| crystal | symmetry | theory | result | experiment |
|---|---|---|---|---|
| α-quartz-type FePO₄ | P3₁21 | r2SCAN+U shifted to the HSE06 gap | refractive index at 589 nm (across c) 1.74; refractive index at 589 nm (along c) 1.77 | FePO4 (heterosite, Pnma): refractive index 1.91 (at 589 nm, greatest principal value, natural mineral, may contain Mn); FePO4 (phase not stated): refractive index 1.77 (at 589 nm, greatest principal value) |
| CuLaCa | Cmcm | r2SCAN | elastic constant (C11) 41.8 GPa; elastic constant (C12) 16.9 GPa; elastic constant (C13) 21.0 GPa; elastic constant (C22) 29.9 GPa; elastic constant (C23) 30.0 GPa; elastic constant (C33) 46.4 GPa | - |